Computed values

Ge5Te6(01-18) surface (R-3m); r2SCAN+rVV10 (remark: perhaps lowered by a distortion); surface energy γ 0.35 J/m^2
BiIn4P3(010) surface (Amm2); r2SCAN+rVV10; surface energy γ 0.66 J/m^2